DFT results

surface-hydroxylated m-ZrO₂(-111) (4.5 OH_br/nm²), surface Zr atom (bonded to 6 O, and to F of the adsorbate; 1.5 Å below the adsorbate-free surface's top heavy atom; one of 2 alike) beside intact adsorbed SiF4, surface coverage 0.75 nm⁻² / PBEsol ΔSCF on r2SCAN+rVV10 geometries (remark: its lab check passed, but had no case like this; its calibration, in a metal, may not carry over; a bond of the surface opens; less sure for a transition metal in a compound) / Zr 3d5/2 core-level binding energy (CLBE, from the surface's pre-adsorption vacuum level, aligned to one measured peak) 185.98 eV